Q: What does DFT-PBEsol give for Sc3InGaN5 [I4mm] (+1% uniaxial strain along [001])?
A: The theoretical band gap is 0.34 eV.